DFT results

We ran PBEsol ΔSCF on r²SCAN+rVV10 geometries on a surface Hf atom (bonded to 6 O, and to O of the adsorbate; 1.6 Å below the adsorbate-free surface's top heavy atom) beside the adsorbed product of the step O-H* + O-Zr(OH)3* → (O)2Zr(OH)2* + H2O (earlier: ZrCl4 binds at O-H and loses Cl as HCl, then H2O replaces the grafted group's Cl with OH, releasing HCl (three times)) on hydroxylated monoclinic HfO2(-111), with 2.3 terminal OH and 2.3 bridging OH per nm² (coverage 0.76 per nm²) (remark: its lab check passed, but had no case like this; the product may have lower forms; less sure for a transition metal in a compound) and found that its EB(Hf 4f7/2) − EB(substrate Hf 4f7/2) is 0.25 eV.